DFT results

surface reaction NH2NH_ads → NHNH_ads + H_ads on Ir(111) with 13.6 × 10¹⁴ cm⁻² of preadsorbed F, surface cell area 1.03 nm²
functional: rev-vdW-DF2
remark: not checked against measurements
reaction energy (each species adsorbed separately): 0.30 eV

the reaction MoO2Cl2* → MoO2Cl* + Cl* on Mo(321) precovered with 10.8 O per nm², 1.11 nm² cell
functional: rev-vdW-DF2
remark: the layer rearranges into a higher form than its reference, and a lower one may exist; further bonds break past the saddle
Mo-Cl distance in the transition state (breaking bond): 2.53 Å
magnitude of the transition state's imaginary frequency (rigid slab): 40 cm-1
net Bader charge on the adsorbate in the transition state: -2.07 e
zero-point correction to the forward barrier: -0.02 eV